Simulation summary

Ba4MnFeTa2O12 (P42/mmc) by PBEsol with ACBN0's U's -> ⟨U_p⟩ (ACBN0, most electronegative anion) 6.4 eV
LiHfPtAl (F-43m) by HSE06 -> calculated energy band gap 0.0 eV
TiVAs2 (P21/m), (011) surface by PBEsol -> vacuum work function 4.7 eV
Zn2PdIrS5 (Pm) by r2SCAN+rVV10 -> theoretical density 5.95 g/cm³, signed distance to the hull of all other phases (positive above) 73 meV/atom, cohesive energy of the solid 4.06 eV atom⁻¹, DOS(EF) 0.07 per eV per atom